Ti-doped InGaZnO$_{4}$ (R3m, 25% of In sites substituted, 3.1×10²¹ cm⁻³), crystal with Ga and Zn in separate layers, periodic array of neutral dopants, at the undoped r2SCAN lattice, site symmetry 3m by DFT-r2SCAN (remark: not checked against measurements) => average Ti nearest-neighbor distance 2.086 Å, d$_{min}$(Ti–NN) 2.075 Å, max. Ti NN distance 2.097 Å, Ti displacement from the substitutional site 0.02 Å, total magnetic moment per dopant 0.80 Bohr magnetons, mean undoped-host bond length at the substitution site 2.188 Å
SnO$_{2}$:Ti (P42/mnm, 6.25% of the Sn sublattice, [Ti] = 1.7×10²¹ cm⁻³), periodic array of neutral dopants, at the undoped r2SCAN lattice, site symmetry mmm by DFT-r2SCAN (remark: not checked against measurements) => average Ti nearest-neighbor distance 1.992 Å, d$_{min}$(Ti–NN) 1.988 Å, max. Ti NN distance 2.000 Å, Ti displacement from the substitutional site 0.00 Å, mean undoped-host bond length at the substitution site 2.064 Å